Formula, Case, Theory, Remark, (+2/+1) defect level above the top of the valence band [eV], Pressure coefficient of ε(+2/+1) − E_V [meV/GPa], Pressure coefficient of E_C − ε(+2/+1) [meV/GPa]
cubic indium oxide, "Mg dopant on an In site neighboring a Mo dopant on an In site, lowest-energy configuration for each charge state", HSE, not checked against measurements, 1.95, -13, 51